DFT results

SrYCo₂O₆ (Cm) / r2SCAN / energy of formation -2.2 eV/atom